DFT results

At the HSE06-D3(BJ)//r2SCAN+rVV10 level, the reaction Hf* + F* + iPrOH(g) → Hf(OiPr)* + HF(g) at a top Hf atom (originally bonded to 6 F; already out on the surface, 6.3 Å from its lattice site) on fluorinated m-HfO2(-111) with 18.3 F/nm² (restructured surface, 1.31 nm² supercell) (remark: not checked against measurements; a state may be metastable; the surface has many rebuilt forms, and lower ones may exist; the surface is metastable, as it has a lower form) shows a reaction energy of the ligand's uptake of 0.17 eV. According to ωB97M-V//r2SCAN+rVV10, the reaction ScI* + F* + SiI4(g) → ScI2* + SiFI3(g) at a top Sc atom (originally bonded to 5 F) on ScF3(100) at its fivefold site (lateral cell area of 1.62 nm²) (remark: not checked against measurements; a state may be metastable; includes a rearrangement of the surface) has a reaction energy of the ligand's uptake of -0.46 eV.